Computed values

[r2SCAN meta-GGA] chromium germanide (Cr7Ge) (Pm-3, No. 200): ΔHf = 0.26 eV per atom